NaO8W2Y (I-4) / r²SCAN / energy offset between the first and second valence bands: 0.00 eV
NiPd2Sc4Zn (R-3m) / r²SCAN / V_zz(Ni): 0.75 ×10²¹ V/m² / Ni quadrupolar asymmetry parameter η_Q: 0.00 / magnitude of the Ni quadrupole coupling constant: 2.94 MHz / highest-frequency Ni NQR line: 1.47 MHz / V_zz(Pd): 0.19 ×10²¹ V/m² / Pd quadrupolar asymmetry parameter η_Q: 0.00
F7Na3Pa (Cm) / r²SCAN / mean atomic volume: 15.2 A^3/atom
YCrSe3 (Pnma) / r²SCAN / shear modulus of elasticity: 40.2 GPa / Young's modulus: 101 GPa / negative ratio of transverse to axial strain: 0.25 / calculated density: 5.82 g/cc / bulk modulus (K): 64.3 GPa / universal anisotropy index (5G_V/G_R + K_V/K_R − 6): 0.73
Bi2Pd3Sb (Cmcm) / r²SCAN / occupation n_5s per Sb atom: 1.7 / occupied Sb 5s band centre relative to E_F: -9.69 eV / occupation n_5p per Sb atom: 3.3 / occupied Sb 5p band centre relative to E_F: -3.57 eV
Br3CaFr (Pm-3m) / r2SCAN+rVV10 / ΔE_f: -2.24 eV per atom
C2Cr3Ga (P6_3/mmc) / r²SCAN / Ga magnetic moment: -0.08 μB / C magnetic moment: -0.07 μB
La4O4S2Se (Amm2) / r²SCAN / average Bader volume per La atom: 19.8 Å³ / average Bader volume per O atom: 14.5 Å³ / average Bader volume per Se atom: 33.4 Å³ / average Bader volume per S atom: 27.5 Å³
HgNpCl5 (P-1) / r2SCAN+rVV10 shifted to the HSE06 gap / n_∞: 1.94 / optical permittivity ε_opt: 3.76 / refractive index at 589 nm: 2.01 / birefringence Δn at long wavelengths: 0.121 / Δn at 589 nm: 0.148 / ν_d: 16
Hf2N4Sc3 (C2/m) / r²SCAN / ΔE_f: -1.87 eV per atom
Ba3BiO9Pd2 (C2/c) / HSE / calculated E_g: 0.00 eV
Os2Si2Tm (I4/mmm) / r²SCAN / unscreened plasma frequency: 4.78 eV / r.m.s. Fermi speed: 5.28 ×10⁵ m/s / bulk resistivity × electron mean free path: 11.9 ×10⁻¹⁶ Ω m² / minimum unscreened plasma frequency: 4.46 eV / ω_p,max: 5.35 eV / ρλ product along the best axis: 9.46 ×10⁻¹⁶ Ω m²
P4Ta (C2/c) / r²SCAN / ħω_p (intraband, unscreened): 3.73 eV / minimum unscreened plasma energy over polarizations: 3.19 eV / solar absorptance of an opaque sample: 54 % / luminous transmittance of a 10 nm thick film: 31 % / hyperbolic bandwidth: 0.00 eV / ⟨ε_2^inter⟩ (800–2500 nm): 15
Ba3O7Pu2 (C2/m) / r2SCAN+U / average Bader volume per Ba atom: 25.5 Å³ / average Bader volume per Pu atom: 15.4 Å³ / average Bader volume per O atom: 15.7 Å³
Ba3MgNbO9Ta (P3m1) / r²SCAN / B/G: 1.62 / longitudinal speed of sound: 6.16 km s⁻¹ / speed of sound (transverse waves): 3.59 km s⁻¹ / average speed of sound: 3.98 km s⁻¹ / Debye temperature (Θ_D): 495 K / minimum lattice thermal conductivity: 1.3 W/m-K
CuLa8Zn2 (C2/m) / r²SCAN / intensity reflection coefficient at 450 nm: 66 % / intensity reflection coefficient at 550 nm: 69 % / intensity reflection coefficient at 633 nm: 69 % / intensity reflection coefficient at 650 nm: 69 %